Calculated properties

At the r²SCAN+rVV10 level, As1 Ba8 N4 [#12] shows an electric field gradient Vzz at As of -11.3 ×10²¹ V/m², a ηQ(As) of 0.39, an absolute value of eQV_zz/h at the arsenic nucleus of 85.2 MHz and a highest-frequency As NQR line of 43.6 MHz.
At the r²SCAN+rVV10 level, Bi2 Ga1 Rb3 [#72] shows a me* of 0.09 m_e.
According to DFT (r2SCAN), NbVSb4 [Cm] has a 4d-projected electron count per Nb site in the occupied bands of 4.5, a normalized first moment of the occupied Nb 4d projected density of states about EF of -2.27 eV, a 3d-projected electron count per V site in the occupied bands of 4.0, a normalized first moment of the occupied V 3d projected density of states about EF of -1.54 eV, a 5s-projected electron count per Sb site in the occupied bands of 1.6 and a normalized first moment of the occupied Sb 5s projected density of states about EF of -9.49 eV.
According to DFT (r2SCAN), Al1 Ta3 [#223] has a perceptual lightness L* of 82, an a* (CIELAB colour) of -2, a colour coordinate b* of 3 and a metric chroma C*ab of 4.
According to DFT (r2SCAN), Ga6 Rh1 Y2 [#164] has an unscreened Drude plasma frequency ħω_p of 4.17 eV, a smallest principal value of unscreened ħω_p of 4.03 eV, an energy of the lowest-lying plasmon of 14.58 eV, a localised surface plasmon Q factor (−ε1/ε2) for 633 nm light of 0.14, a percentage of solar radiation absorbed by an opaque slab of 39 % and a visible transmittance T_vis at a film thickness of 10 nm of 21 %.
At the r²SCAN+U level, Hf4 Mn1 O24 P6 [#148] shows a d(log moment)/d(log volume) of 0.00 and a bulk modulus B of 101 GPa.
According to DFT (r2SCAN), Li2 O6 P1 V1 [#33] has a density-of-states mass of conduction electrons of 12 m_e, an effective DOS Nc (T = 300 K) of 1.1e+21 per cm³, an energy separation between the two lowest conduction bands of 0.00 eV, an effective mass of a hole (m*h) of 8.3 m_e, a hole DOS effective mass of 12 m_e and an effective density of states in the valence band at room temperature of 1.1e+21 per cm³.
According to DFT (r2SCAN), Co1 Si1 Tm1 [#62] has a mean Bader basin volume V_Bader of Tm of 14.5 Å3, a mean Bader basin volume V_Bader of Co of 15.2 Å3 and a mean Bader basin volume V_Bader of Si of 18.3 Å3.